Calculated properties

crystal & symmetry & case & method & remark & result \\
\hline
C4H4GaI3N2 & No. 2 & +0.8% biaxial strain in the (001) plane & HSE12s+SOC & - & calculated band gap 3.20 eV \\
Zr2TiBi & Cmcm & -2.25% uniaxial strain along [001], other dimensions held & DFT (PBEsol) & - & mean distance to the nearest neighbour 2.864 Å; shortest distance from Zr to its first shell of neighbours 2.928 Å; longest distance from Zr to its first shell of neighbours 3.399 Å \\
BaAs2O6 & C2/c & -1.5% uniaxial strain along [001] & SevenNet-0+D3(BJ) (machine-learned potential) & - & volume 14.3 Å³/atom \\
ScBi2SeS3Cl & Cm & - & AM05 & - & calculated band gap 1.67 eV \\
Rh3Te2 & No. 155 & - & HSEsol & - & calculated band gap 0.00 eV \\
AgAu3Pd20 & No. 139 & +2.4% uniaxial strain along [110] & hybrid DFT (HSE06) & - & calculated band gap 0.00 eV \\
C4H5ClN2O4 & No. 14 & at 1.5 GPa & DFT-LDA & doubtful: the result may have an error that comes from the set-up or the analysis & mean electron effective mass 4.15 m_e \\
C4Ti3V & No. 65 & - & GFN1-xTB (tight binding) & - & volume 9.3 Å³/atom \\
Ti2Co4CuRh & P4/mmm & at 10 GPa & DFT (PBEsol) & - & density of states within about 0.4 eV of the Fermi level 1.005 states/eV per atom; spin polarisation near the Fermi level -17.11 %; largest spin moment on one atom 0.560 μB \\
C2H7N3Se2 & No. 2 & - & rVV10 & doubtful: two programs disagree under rVV10 & hole mass (harmonic mean over directions) 3.145 m_e \\
orthorhombic zinc silicon nitride & - & +1.8% shear strain between [100] and [010] & DD-RSH-CAM & - & calculated smallest direct gap 5.858 eV; median energy of the optical transitions 11.40 eV \\
ordered W0.6Mo0.4Ru & No. 123 & on the lattice of Nb3Mo2Ru5 & hybrid DFT (HSE06) & - & calculated band gap 0.00 eV \\